{"compound": "Si", "space_group": "Fd3̄m, no. 227", "system": "Si primary knock-on atom (PKA), bonded to 4 Si, 144-atom cell at 0 K, kicked along [0.77 -1 0.16], 43° from pointing at a bonded neighbour, on a line that passes 0.7 Å from the Si atom 3.8 Å ahead, one trajectory after a recoil of 14.3 eV", "method": "r2SCAN molecular dynamics", "remark": "from the last frame, without relaxing", "residual Si vacancy count": 1, "number of surviving interstitials, off-site atoms and antisites": 1, "number of atoms that replaced another atom of the same element": 1, "final PKA distance d_final from its starting site [angstrom]": 4.7}